formula; system; method; remark; change in vacuum level on surface modification, aligned to the potential in the slab interior [eV]
4H-SiC(11-20), clean before adsorbing 11.2 H nm⁻²; 1.07 nm² cell; RPBE//r2SCAN+rVV10; r2SCAN+rVV10 missed its lab check on level shifts; -0.74